Computed values

ωB97M-V//PBE0-D3(BJ) gives the gas-phase reaction GaCl2(NEtMe) → GaCl2 + NEtMe (remark: not checked against measurements) a bond dissociation enthalpy at 298 K of 304.5 kJ/mol, a reaction Gibbs free energy at 298 K and 1 bar of 249 kJ/mol, a reaction Gibbs free energy at 500 K and 1 bar of 210 kJ/mol and a reaction Gibbs free energy at 700 K and 1 bar of 172 kJ/mol.
harmonic transition-state theory on RPBE//rev-vdW-DF2 gives CHCHCHCHCC(ads) → CHCCHCHCC(ads) + H(ads) on the Mo(110) surface a log10 of the rate constant of the forward reaction in s⁻¹ at 200 °C of 11.1, a log10 of the rate constant of the forward reaction in s⁻¹ at 300 °C of 11.5, a log10 of the rate constant of the forward reaction in s⁻¹ at 400 °C of 11.7 and a log10 of the reverse rate constant in s⁻¹ at 300 °C, per site at unit coverages of 1.9.